The reaction MoCl5 → MoCl4* + Cl* at a full inhibitor layer of trimethoxy(propyl)silane (bound by Si(nPr)(OMe)3 → SiC6H15O3* + ½ H2; 1.8 per nm²), less one molecule per cell, on bare (111) face of platinum (cell footprint 1.67 nm², gas pressure set to 10 Pa) was studied in transition-state theory on rev-vdW-DF2//r2SCAN+rVV10 (remark: not checked against measurements; its electronic state is in doubt; the product can fall back, so it assumes a further step that takes 1 s; with estimated vibrations), where its log10 of the net rate per site in s⁻¹ at 250 °C, ignoring competing reactions equals 0.2, its log10 of the net rate per site in s⁻¹ at 400 °C, ignoring competing reactions equals 0.3 and its log10 of the net rate per site in s⁻¹ at 550 °C, ignoring competing reactions equals 0.4.
Within rev-vdW-DF2//r2SCAN+rVV10, the reaction [C2H3O2]* + Hf(NMe2)4 → NMe2* + [C2H3O2]Hf(NMe2)3* (Hf(NMe2)4 = tetrakis(dimethylamido)hafnium) at a full inhibitor layer of acetic acid (bound by AcOH → C2H3O2* + ½ H2; 5.6 per nm²), less one molecule per cell, on pristine TiN(100) (cell footprint 1.78 nm²) (remark: not checked against measurements) is found to have a TS energy relative to separated reactants of 0.23 eV and an E(adsorbed products) − E(separated reactants) of -0.04 eV.
the Cu(111) surface reaction between an adsorbed hfac ligand and CH3CH2OH* that produces H(hfac)* and CH3CH2O* (Hhfac: hexafluoroacetylacetone (enol), hfac: hexafluoroacetylacetonate) was studied in harmonic transition-state theory on r2SCAN+rVV10//rev-vdW-DF2 (remark: the same calculation in rev-vdW-DF2 missed its lab check on barriers; a lower minimum lies just before the saddle), where its log10 of the forward rate constant in s⁻¹ at 200 °C, per site at unit coverages equals 9.8, its log10 of the forward rate constant in s⁻¹ at 300 °C, per site at unit coverages equals 10.0 and its log10 of the forward rate constant in s⁻¹ at 400 °C, per site at unit coverages equals 10.1.
An F atom (bonded to Si; one of 2 alike) of intact adsorbed SiF2 on bare Ir(111) (coverage 0.98 per nm²) was studied in r2SCAN on r2SCAN+rVV10 geometries, where its atoms-in-molecules (AIM) charge on F in the ground state equals -0.84 e, its q_Bader(F) with the core hole (hole charge included) equals -0.06 e and its Bader electrons gained by the adsorbate upon core-hole creation (overestimates the charge transfer) equals 0.79.